First-principles data

crystal  space group  expt.  theory  remark  formation energy [eV/atom]
cubic strontium titanate  No. 221  formation enthalpy -1672.4 kJ/mol, or -3.4666 eV/atom (298 K)  RPBE  doubtful: it includes the strain energy of another functional's geometry  -2.95